compound, functional, remark, "common logarithm of the rate constant of the forward reaction in s⁻¹ per site, at 200 °C and unit coverages", "common logarithm of the rate constant of the forward reaction in s⁻¹ per site, at 300 °C and unit coverages", "common logarithm of the rate constant of the forward reaction in s⁻¹ per site, at 400 °C and unit coverages", "log10 of the reverse rate constant in s⁻¹ at 300 °C, per site at unit coverages"
CH₂CHCCH₂O + O → CHCHCCH₂O + OH reaction with all species adsorbed on Ru(101̄1), harmonic transition-state theory on RPBE//rev-vdW-DF2, -, 0.5, 2.8, 4.3, 5.8
reaction MoH2(EtCp)2* + O* → MoH2(cyclo[C(CHCH3)CHCHCHCH])(EtCp)* + OH* on Mo(110), harmonic transition-state theory on rev-vdW-DF2, this method missed its lab check on barriers, -0.9, 1.4, 3.0, 4.9